First-principles data

compound  case  functional  remark  result
bare Co(0001)  surface Co atom (bonded to 9 Co, and to Ge of the adsorbate; level with the adsorbate-free surface's top heavy atom; one of 2 alike) beside reacted GeCl4 (split into Ge (on Co) and 4 × Cl (on Co)), coverage 1.19 per nm²  r²SCAN ΔSCF on r²SCAN+rVV10 geometries  its lab check passed, but had no case like this; other products may be lower; about the mean of a spin-split line  E_B(Co 2p3/2) − E_B(substrate Co 2p3/2) -0.06 eV; initial-state Co 2p3/2 chemical shift referenced to the substrate signal -0.09 eV; final-state contribution to the Co 2p3/2 core-level shift relative to the substrate peak 0.03 eV
clean Ir(111)  Co atom (in C11H10Co2O5; bonded to 5 C and Co) of the adsorbed product of the step CCTBA → CO* + C11H10Co2O5* (CCTBA dissociates at its Co-C bond), surface concentration Γ = 0.98 nm⁻²  r²SCAN ΔSCF on r²SCAN+rVV10 geometries  not checked against measurements; the product may have lower forms; a charge-transfer final state, so the main line may lie higher; less sure for a transition metal in a compound  core-level Co 2p3/2 binding-energy shift (relative to Co bonded to 5 C and Co in gaseous CCTBA, after adding the adsorbate-free surface's work function) -1.66 eV; final-state (screening) part of the Co 2p3/2 shift (relative to Co bonded to 5 C and Co in gaseous CCTBA, after adding the adsorbate-free surface's work function) -2.19 eV
clean Mo(110)  Co atom (in C11H10Co2O5; bonded to 4 C and Co, and to Mo of the surface) of the adsorbed product of the step CCTBA → CO* + C11H10Co2O5* (CCTBA dissociates at its Co-C bond), surface concentration Γ = 0.89 nm⁻²  PBEsol ΔSCF on r²SCAN+rVV10 geometries  not checked against measurements; the product may have lower forms; less sure for a transition metal in a compound  core-level Co 2p3/2 binding-energy shift (relative to Co bonded to 5 C and Co in gaseous CCTBA, after adding the adsorbate-free surface's work function) -2.83 eV
clean Ni(111)  Co atom (in C6H5CoO; bonded to 6 C, and to 2 Ni of the surface) of the adsorbed product of the step CoCp(CO)2 → Co(C5H5)(CO)* + CO*, surface concentration Γ = 1.20 nm⁻²  RPBE ΔSCF on r²SCAN+rVV10 geometries  not checked against measurements; the product may have lower forms; about the mean of a spin-split line; less sure for a transition metal in a compound  core-level Co 2p3/2 binding-energy shift (relative to Co bonded to 7 C in gaseous CoCp(CO)2, after adding the adsorbate-free surface's work function) -2.83 eV